bare (-111) surface of the monoclinic polymorph of HfO₂, ordered monolayer of the phosphonic acid C12H11O3P (R-PO(OH)2 → RPO3H* + H*, R = biphenyl-4-yl, H* on a surface anion), 4.58 molecules per nm², 2 per cell by rev-vdW-DF2 (remark: this kind of calculation missed its lab check; such tilts were far too large) => avg. tail tilt vs. surface normal 9 °
an extra S atom in amorphous TiSi, mean over cells by r²SCAN on a learned potential's geometries (remark: a learned potential made the glass; too high, as those sites weren't relaxed in DFT) => median of the other sites' energies referenced to the most stable site 2.46 eV
cubic Sc2O3 (Ia-3), Ta on Sc's site, on the 24d site with 6 O neighbours at a mean 2.12 Å by DFT (r2SCAN) (remark: the spin is unsure) => number of unpaired electrons per defect of charge +2 0.0, number of unpaired electrons per defect of charge +1 1, number of unpaired electrons per defect of charge 0 0.0, number of unpaired electrons per defect of charge -1 1, number of unpaired electrons per defect of charge -3 1, m_loc(Ta), q = +1, PAW-sphere projection 0.54 μB
3C-SiC (F-43m), P(Si)–V(C) center, 3C polytype, charge +2, spin 1/2, about C3v symmetry, nucleus: P with 3 C at 1.82 Å, part of the defect and with the most spin by hybrid DFT (HSE06) (remark: the isotropic part lacks core polarization) => isotropic component of the phosphorus-31 hyperfine tensor 1028 MHz, ³¹P anisotropic hyperfine coupling constant b (A∥ = a + 2b) 142 MHz
first-order saddle point along the gas-phase silylation pathway from PtCl₂(CO)₂ + Si₂Cl₆ to Pt(SiCl₃)Cl(CO)₂ + SiCl₄, singlet path by ωB97X-D3(BJ) => imaginary frequency ν‡ (absolute value) 172 cm⁻¹, q_Hirshfeld (first reactant fragment) 0.38 e
amorphous In-Ga mixed oxide with a molar In-to-Ga ratio of 2:1, In atom (neighbours O at 2.08, 2.12, 2.17, 2.20, 2.21 and 2.62 Å; nearest metal Ga at 3.13 Å; 2.52 Å from the defect) at an O vacancy (charge +2; the missing O was bonded to 3 In and 1 Ga; nearest metals In at 2.4 Å, Ga at 2.5 Å, In at 2.5 Å, In at 2.6 Å and Ga at 3.3 Å) by DFT (r2SCAN) (remark: such values missed their lab check, which had only other elements; a learned potential made the glass; includes a lasting rearrangement of the glass) => ¹¹⁵In nuclear quadrupole coupling constant (C_Q) 284 MHz, quadrupolar asymmetry parameter η_Q 0.35
TiSi2 (Cmcm), S migration by the interstitial mechanism, on the way S takes a site of Si and pushes that atom out, in the fastest direction, along [001], under 1 bar each of H2S and H2, as if the solution stayed dilute and no compound formed by r²SCAN+rVV10 + harmonic transition-state theory on rescaled r²SCAN geometries and vibrations (remark: not checked against measurements; an unconverged hop may be higher) => base-10 logarithm of the permeability in atoms per meter per second at 100 °C -58.8, base-10 logarithm of the permeability in atoms per meter per second at 400 °C -23.8, base-10 logarithm of the permeability in atoms per meter per second at 800 °C -7.4
amorphous In-Zn mixed oxide with a molar In-to-Zn ratio of 1:1, In atom (bonded to 5 O; to 6 O without the defect; 2.60 Å from the defect) at an O vacancy (charge +2; the missing O was bonded to 4 In; nearest metals In at 2.6 Å, In at 2.7 Å, In at 2.7 Å, In at 2.8 Å and Zn at 3.4 Å) by HSE06 on r²SCAN geometries (remark: such values missed their lab check, which had only other elements; a learned potential made the glass; includes a lasting rearrangement of the glass) => ¹¹⁵In nuclear quadrupole coupling constant (C_Q) -335 MHz
amorphous In-Ga-Zn oxide (In:Ga:Zn = 1:4:1), O atom (bonded to 3 Ga; 3.42 Å from the defect) at interstitial H (charge +1; as a hydroxyl; nearest metals Ga at 2.4 Å, Ga at 2.4 Å, Ga at 2.8 Å, Zn at 2.9 Å and Ga at 3.0 Å) by DFT (r2SCAN) (remark: such values missed their lab check; a learned potential made the glass) => ¹⁷O quadrupole coupling constant (C_Q) -4.07 MHz, quadrupolar asymmetry parameter η_Q 0.63
reaction MoO(acac)2* → MoO(acac)* + acac* on Mo(111), acac: acetylacetonate by r²SCAN+rVV10//rev-vdW-DF2 (remark: the same calculation in rev-vdW-DF2 missed its lab check; the saddle has no imaginary mode on a rigid slab; the barrier may be far too high, as the path may not begin at the reactant's lowest pose; DFT didn't follow the whole path) => activation energy (E_a) relative to the adsorbed reactant state 0.30 eV
low-cristobalite SiO₂(101) (single-silanol coverage: 4.9 nm⁻²), band of the In-O stretch of OH bonded to In (one mode per cell) at the reacting site after the step In-O-H* + HfCl4 → In-O-HfCl3* + HCl (earlier: InMe3 binds at O-H and loses Me as CH4, then H2O replaces the grafted group's Me with OH, releasing CH4 (twice)), 1.6 nm² cell by rev-vdW-DF2 (remark: such values missed their lab check in r2SCAN+rVV10; the product may have lower forms) => band position (harmonic approximation) 546 cm⁻¹
clean anatase TiO₂(101), surface Ti atom (bonded to 5 O, and to Cl of the adsorbate; 0.8 Å below the adsorbate-free surface's top heavy atom; one of 2 alike) beside intact adsorbed SiH2Cl2, coverage 0.86 per nm² by r²SCAN on r²SCAN+rVV10 geometries (remark: at best metastable, as a reacted form is lower) => Q_Bader of Ti (ground state) 2.26 e, final-state Bader charge of Ti, including the core-hole charge 2.06 e
reaction SiH₃Cl* → SiH₂Cl* + H* on Si-terminated IrSi(011) (axes b < a < c) precovered with 10.2 F per nm², 1.57 nm² cell by harmonic transition-state theory on optB88-vdW//rev-vdW-DF2 (remark: the same calculation in rev-vdW-DF2 missed its lab check on clean surfaces' barriers; the layer has a lower arrangement that the search missed; the saddle has no imaginary mode on a rigid slab; the surface itself rearranges; counts from the reactant's rearranged layer; the top may be too high, as its layer is in a higher form than the reactant's; the search may have missed a lower arrangement of the layer; may include a further rebuilding of the surface; any barrier to entering the layer is left out; DFT didn't follow the whole path; may be too fast, as any rise to the separated fragments isn't counted) => decadic logarithm of the reactive sticking coefficient at 300 °C in the absence of blocking by the layer -2.7
amorphous InGaZnO_x (In/Ga/Zn molar ratio 5/1/6), In atom (with a share of the trapped electrons; neighbours O at 2.12, 2.15, 2.16, 2.22 and 2.52 Å; nearest metal Zn at 2.94 Å; 4.73 Å from the defect) at interstitial H (charge -1; as a hydroxyl; nearest metals In at 2.6 Å, In at 2.6 Å, In at 2.6 Å, Ga at 2.7 Å and Zn at 2.9 Å) by HSE06 on r²SCAN geometries (remark: such values missed their lab check, which had only other elements; a learned potential made the glass; it may ionize in a larger cell; metals trap two of the electrons, and in HSE06 such forms are almost never as stable as charge +1; includes a lasting rearrangement of the glass) => ¹¹⁵In nuclear quadrupole coupling constant (C_Q) 240 MHz, quadrupolar asymmetry parameter η_Q 0.80
bare W(110), surface W atom (bonded to H and 10 W; level with the adsorbate-free surface's top heavy atom; one of 2 alike) beside the adsorbed product of the step SiH3(NiPr2) → SiH3* + NiPr2*, coverage 0.88 per nm² by r²SCAN on r²SCAN+rVV10 geometries (remark: the product may have lower forms) => Q_Bader of W (ground state) -0.01 e, final-state Bader charge of W, including the core-hole charge -0.59 e
Si-O bond breaking by H₃PO₄(aq) in SiO₂ modeled as a Si(OSiH₃)F₂-OSiH₃ cluster, 2 further explicit waters, etchant at 1 mol/L, associative path by LC-ωPBE-D3(BJ)/SMD//B3LYP-D4 (remark: this method missed its lab check; the change with temperature is unreliable) => log10 of the pseudo-first-order Eyring rate constant per bond in s⁻¹ at 80 °C and 1 mol/L etchant 2.5, log10 of the pseudo-first-order Eyring rate constant per bond in s⁻¹ at 160 °C and 1 mol/L etchant 2.6
diamond (Fd-3m) with Tl on 1.56% of the C sites (2.8×10²¹ cm⁻³), periodic array of neutral dopants, at the undoped r2SCAN lattice, no spin-orbit coupling by LAK on r²SCAN geometries (remark: not checked against measurements; the valence band edge is ill-defined) => doping-induced shift of the lowest level of the split valence band edge (majority spin) -0.691 eV, spectral weight, lowest split VBM level (majority spin) 63 %, doping-induced valence-band-edge shift ΔE_v for the second-lowest split component (majority spin) 1.304 eV, majority-spin spectral weight of the second-lowest level of the split valence band edge 30 %
β-phase Ga₂O₃(010) surface after hydroxylation, with areal densities of 5.8 nm⁻² for terminal OH and 5.8 nm⁻² for bridging OH, reaction OH* + H2O2 → OOH* + H2O (surface group's replacement), 1.37 nm² cell by HSE06-D3(BJ)//r²SCAN+rVV10 (remark: not checked against measurements) => surface reaction barrier from the adsorbed reactant, E_act 0.44 eV, apparent activation energy (TS relative to the separated reactants) -0.47 eV, ΔE‡_rev (adsorbed products) 0.26 eV
TiN (Fm-3m), Ca(Ti) by optB86b-vdW on r²SCAN geometries (remark: not checked against measurements) => defect formation energy of dissolved Ca, chemical potentials fixed by bulk Ca and bulk Ti 2.17 eV
Pd₂Si (P-62m), Reᵢ by optB86b-vdW on r²SCAN geometries (remark: not checked against measurements; it pushes an atom of Pd off its site) => solution energy of Re relative to bulk Re 2.51 eV
single O atom inserted into amorphous Ta₅₀N₃₂O₁₈, in one cell, at the most stable site, with nearby atoms Ta 2.10, Ta 2.12, Ta 2.16, Ta 2.18 Å away, without zero-point energy by RPBE on rescaled r²SCAN geometries (remark: not checked against measurements; the glass itself settled at a site, which makes this unsure; a most stable site has a host atom moved to another place, and a lower one may have been missed; a learned potential made the glass) => E_sol (most stable site, per atom, vs. triplet O₂ gas) -3.83 eV
AlAs, C(As)–O(As) center, charge 0, Cs symmetry, local vibrational mode: the 9th highest of 12 found about its light atoms, mostly of atoms other than the defect's C and O, in a phonon gap by DFT (r2SCAN) (remark: its lab check passed, but had no case like this; further local modes may be missing) => harmonic wavenumber ν̃ 258 cm⁻¹, harmonic LVM frequency (defect carbon as ¹³C instead of ¹²C) 257 cm⁻¹
cleavage of the Ga–N bond by aqueous F⁻ in the Ga(NH₂)₂(NH₃)-NHGa(NH₂)₂(NH₃) cluster model of GaN, 3 further explicit waters, etchant at 1 mol/L, a path on which the metal first binds the new group by ωB97M-V/C-PCM//B3LYP-D4 (remark: this method missed its lab check; the metal has fewer neighbors than in many solids, so may react far more easily than its film; the metal may hold too few waters; ωB97M-V's barriers on metals are below measured ones; forms with a further bridge, which can be much lower, were left out) => ΔG‡ at 25 °C (maximum rise in G from the reactants or any prior minimum) 53.2 kJ mol⁻¹, log10 of the pseudo-first-order Eyring rate constant per bond in s⁻¹ at 25 °C and 1 mol/L etchant 3.5
second saddle point on the aqueous H₂O₂ oxidation pathway of the Si-Si bond of SiF₃-SiH₂F, a silicon cluster model, 3 further explicit waters, etchant at 1 mol/L, multistep oxidation; at this point: H transfer by B3LYP-D4/C-PCM => interatomic distance r(Si-Si) for the bond to the departing group 2.355 angstrom, imaginary frequency (absolute value) 456 cm⁻¹
Sn migration in bulk Ir by DFT (r2SCAN) (remark: this method missed its lab check) => Q_d, including any defect formation 3.88 eV
GaSb, Cu(Ga), in its lowest form at each charge by DD-r²SCAN (remark: not checked against measurements) => defect relaxation volume in charge state -2 at E_F = E_VBM -7.9 Å^3, relaxation volume of the defect with charge -2, electron chemical potential at the CBM -54.4 Å^3, slope of defect formation energy vs. (001) biaxial tensile strain, charge state -2, Fermi level at VBM 31 meV/%, slope of defect formation energy vs. tensile strain, uniaxial stress along [110], charge -2, Fermi level at the valence band edge 15 meV/%
Si₃N₄ on the polar planes of Al₀.₂₅Ga₀.₇₅N, N atom (bonded to 2 Si at 1.72 to 1.76 Å and 1 Ga at 1.97 Å; 0.0 Å from the defect's centre; 1.3 Å into the amorphous Si3N4 from the interface at the metal face (0001) of Al0.25Ga0.75N) at an N dangling bond (backed by two Si and one Ga) (charge +1; 1.3 Å into the amorphous Si3N4 from the interface at the metal face (0001) of Al0.25Ga0.75N) in a stack by HSE06 ΔSCF (remark: atoms' shifts narrowly missed their lab check; one small model of the interface; includes a wider rearrangement of the stack; includes this model's interface dipole) => N 1s XPS chemical shift relative to the average binding energy inside defect-free Al₀.₂₅Ga₀.₇₅N 0.35 eV
clean (10-10) surface of AlN, C atom (in C2H6N; bonded to 3 H and N; one of 2 alike) of reacted Ta(NMe2)5 (split into C8H24N4Ta (on Al and N) and C2H6N (on Al)), coverage 0.59 per nm² by r²SCAN ΔSCF on r²SCAN+rVV10 geometries (remark: not checked against measurements; other products may be lower) => ΔE_B(C 1s) relative to C bonded to 3 H and N in the free Ta(NMe2)5 molecule -0.56 eV, initial-state part of the C 1s shift (relative to C bonded to 3 H and N in gaseous Ta(NMe2)5) 0.45 eV, final-state (screening) part of the C 1s shift (relative to C bonded to 3 H and N in gaseous Ta(NMe2)5) -1.01 eV
zircon-type ZrSiO₄, F(O)–Y(Zr) center, charge 0 by DFT (r2SCAN) => O Bader charge (one atom, 2.3 Å from the defect center) -1.50 e, mean QTAIM charge q(O) of 2 atoms 2.4 Å from the centre of the defect -1.51 e, mean QTAIM charge q(O) of 2 atoms 2.5 Å from the centre of the defect -1.50 e, Si Bader charge (one atom, 2.8 Å from the defect center) 3.19 e, Zr Bader charge (one atom, 3.0 Å from the defect center) 2.75 e, O Bader charge (one atom, 3.2 Å from the defect center) -1.51 e
GeH₄ on clean β-Si₃N₄(0001), coverage 0.67 per nm², reacted: split into GeH3 (on N and Si) and H (on Si), 1 Ge-H bond opened by ωB97M-V//r²SCAN+rVV10 (remark: not checked against measurements; the surface is metastable, as it has a lower form; other products may be lower) => reaction energy for chemisorption from the gas, with reaction at the surface (negative = exothermic) -3.44 eV
amorphous Ga-Zn mixed oxide with a molar Ga-to-Zn ratio of 1:2, O atom (of a hydroxyl; neighbours Ga at 1.91 Å (which has 4 O), Zn at 2.02 Å (4 O); H at 0.984 Å; 0.98 Å from the defect) at interstitial H (charge +1; as a hydroxyl; nearest metals Ga at 2.5 Å, Zn at 2.5 Å, Zn at 2.8 Å, Ga at 3.0 Å and Zn at 3.3 Å) by r²SCAN with a full core hole (remark: such values missed their lab check; a learned potential made the glass; includes a lasting rearrangement of the glass) => O K-edge onset energy relative to that of the same atom in the defect-free cell 1.85 eV, E_centroid(with defect) − E_centroid(without defect) for the same atom's O K-edge absorption 0.99 eV
gaseous W(CO)(PH3), name: carbonyl(phosphine)tungsten by G0W0@ωB97X-D3(BJ)//ωB97X-D3(BJ) (remark: not checked against measurements) => binding energy of occupied level 13, counted from the highest, with levels of like energy grouped 13.9 eV, binding energy of occupied level 14, counted from the highest, with levels of like energy grouped 14.1 eV, binding energy of occupied level 15, counted from the highest, with levels of like energy grouped 14.5 eV, binding energy of occupied level 16, counted from the highest, with levels of like energy grouped 14.5 eV, binding energy of occupied level 17, counted from the highest, with levels of like energy grouped 16.9 eV, binding energy of occupied level 18, counted from the highest, with levels of like energy grouped 21.3 eV